Mo2CoNi (I4/mmm), (100) slab, 7.4 Å thin film; SCAN+rVV10; magnetic moment: 0.26 μB per atom
Zr3Fe2Rh (P4/mmm), (110) surface, 9.0 Å film; DFT (PBEsol); magnetic moment: 0.00 μB per atom